## rhombohedral DySiO (R-3m)
derived from r2SCAN, and from the RPA on the lowest face (on RPBE's orbitals, with r2SCAN's relaxation) results
RPA Griffith toughness: 0.63 MPa √m

## rhombohedral Bi2SnTe4 (0001) surface (R-3m)
r2SCAN+rVV10 results
ionization potential: 5.25 eV

## rhombohedral double perovskite Ba2BiSbO6
hybrid DFT (HSE06) results
calculated minimum direct band gap: 3.98 eV

## hexagonal La3BeScS7 (21-31) surface (P63)
DFT (r2SCAN) results
E_surf: 0.68 J/m^2

## orthorhombic Li2Sn (Cmcm)
DFT (r2SCAN) results
volumetric mass density: 3.94 g cm⁻³
ΔE vs. competing phases: 6 meV atom⁻¹
cohesive energy of the solid: 2.55 eV/atom
density of states at the Fermi level: 0.16 per eV per atom

## monoclinic Rb2Ti4O9 (rubidium tetratitanate) (C2/m)
DFT (r2SCAN) results
compression modulus: 76 GPa

## triclinic ordered InSe0.5S2.5 (P1)
r2SCAN+rVV10, without spin-orbit coupling, averaged at 300 K, over all directions results
average hole effective mass: 2.60 m₀

## rhombohedral Sc3C (0001) surface (R-3m)
r2SCAN+rVV10 results
workfunction: 3.99 eV